DFT results

Formula & Space group & System & Functional & Result & experimental value \\
\hline
CuMnCrS4 & Imma & - & DFT (r2SCAN) & ⟨ω_ph⟩ 240 cm-1; Debye temperature from the first moment of the phonon density of states 461 K; widest gap in the phonon density of states 0 cm-1; ZPVE 44.7 meV atom⁻¹; constant-volume specific heat capacity at 298 K 0.517 J g⁻¹ K⁻¹ & - \\
Ba5Al5Sn & P-6m2, #187 & - & DFT (r2SCAN) & ω_p (E ∥ a) 2.4 eV; plasma energy along the c axis 2.0 eV & - \\
CrP2S6 & R3 & at 300 K & r2SCAN+rVV10 & frequency at 50% cumulative lattice thermal conductivity for 100 nm grains 68 cm-1; frequency at 90% cumulative lattice thermal conductivity for 100 nm grains 160 cm-1 & - \\
Cs3MgH5 & I4/mcm, #140 & - & DFT (r2SCAN) & fixed-lattice dE_CBM/dT at 300 K -0.36 meV/K; ZPR_c at fixed lattice constants -217 meV; conduction band edge shift at 300 K (fixed lattice) -288 meV & - \\
samarium oxide bromide (SmOBr) & P4/nmm, #129 & for T = 300 K & r2SCAN+rVV10 & phonon frequency below which 50% of the heat is carried 68 cm-1; phonon frequency below which 90% of the heat is carried 406 cm-1 & - \\
vanadia (V2O5) & C2/m, #12 & - & r2SCAN+rVV10 & maximum phonon wavenumber 1103 cm-1; maximum longitudinal phonon frequency at the Gamma point 1100 cm-1; ⟨ω_ph⟩ 425 cm-1; Debye temperature from the first moment of the phonon density of states 814 K; widest gap in the phonon density of states 0 cm-1; ZPVE 79.0 meV atom⁻¹ & - \\
2H-carborundum & P6_3mc, #186 & - & DFT (r2SCAN) & frequency of the most intense IR-active phonon 802 cm-1; intensity of the strongest IR band 1667 km/mol; combined IR intensity of all vibrational modes 2625 km/mol; highest polar LO phonon frequency 979 cm-1 & zone-centre LO phonon = 968 cm⁻¹ (2H, 298 K, A1, Raman scattering) \\
Ba2MoO5 & Pna2_1, #33 & for T = 600 K & DFT (r2SCAN) & median mean free path of heat-carrying phonons 6.1 nm; median group velocity v_g of the heat carriers 2.2 km/s; median lifetime of heat-carrying phonons 2.9 ps & - \\
Sc2WO6 & P4_2/mnm, #136 & for T = 600 K & DFT (r2SCAN) & lattice heat conductivity 4.9 W/m-K; isotopically pure lattice thermal conductivity 4.9 W/m-K; κ_lat (grain size 100 nm) 3.8 W/m-K; phonon thermal diffusivity D_ph 1.5 mm²/s; isochoric heat capacity Cv 3.25 MJ/(m³ K); specific-heat-weighted anharmonic phonon linewidth in percent of frequency 5.4 & - \\
Mg2Ga5 & I4/mmm, #139 & - & DFT (r2SCAN) & temperature coefficient of resistance (TCR) at 300 K 0.36 % per K; electrical resistivity at 77 K 2.9 μΩ-cm; 300 K resistivity of a 8 nm line along the most conductive of the three axes 33 μΩ-cm; current-weighted electron mean free path at 300 K 13 nm; Drude lifetime τ_D at T = 300 K 12 fs; electronic thermal conductivity LσT at 300 K (Wiedemann–Franz) 43 W/m-K & - \\
Sc2GeO5 & C2/c, #15 & - & DFT (r2SCAN) & E_hull 44 meV atom⁻¹; cohesive energy (E_coh) 6.34 eV per atom; crystallographic density D_x 4.04 g/cm³ & - \\
Ir5Sn7 & I4mm, #107 & for T = 600 K & DFT (r2SCAN) & phonon frequency below which 50% of the heat is carried 39 cm-1; phonon frequency below which 90% of the heat is carried 99 cm-1 & - \\